Calculated properties

Task: estimate the DFT (PBE) result for TiCrCN (Cm, No. 8) (remark: doubtful: it includes the strain energy of another functional's geometry).
Answer: E_f -0.88 eV atom⁻¹

Q: What does DFT (PBE) give for Ga2In5PAs6 (R3m, No. 160) (remark: doubtful: it includes the strain energy of another functional's geometry)?
A: The E_f is -0.24 eV atom⁻¹.

Task: estimate the DFT (PBE) result for FeCuOS (P3m1, No. 156) (remark: not the ground state).
Answer: E_f -0.49 eV atom⁻¹

Task: estimate the PBE+rVV10L result for intermetallic Sc3HfIr8 (R3m, No. 160) (remark: doubtful: it includes the strain energy of another functional's geometry).
Answer: E_f -0.71 eV atom⁻¹